First-principles data

[r²SCAN] CaPt3O6 (Cmmm), (021) surface: IP = 5.2 eV
[r²SCAN+rVV10] Ag₂HgSnTe₂S₂ (C2), (100) slab: IP = 5.1 eV
[r²SCAN] BaGaAlS₄ (P4/nbm), (100) slab: IP = 6.5 eV
[r²SCAN+rVV10] wolframite-type MgWO₄, (100) slab: IP = 5.7 eV